Simulation summary

According to TASK, the O_C–H complex near the interface between SiO₂ and the polar faces of 4H-SiC (4.2 Å from the SiO₂/4H-SiC(0001) Si-face interface (interface 1), on the 4H-SiC side) (remark: one site in one model; a metastable level in HSE06; the same calculation in HSE06 missed its lab check) has a (+3/+2) charge transition level above the VBM of 4H-SiC of 1.14 eV.